| Formula | Symmetry | Case | Method | Result |
|---|---|---|---|---|
| Li8 Po1 Te3 | Pm-3m | - | HSE06 | ΔE_f -1.13 eV per atom |
| Ba2 La1 Nb1 O6 | R-3 | with the lattice vectors of Ba2LaBiO6 | DD-PBE0 | theoretical electronic band gap 5.05 eV |
| Al2 Mo1 V8 W1 | I4/mmm | - | vdW-DF3-opt1 | DOS within ~0.4 eV of E_F 0.960 states/eV per atom |
| Ba3 O5 Se1 Tl2 | P4/mmm | - | HSE06 | theoretical electronic band gap 0.00 eV |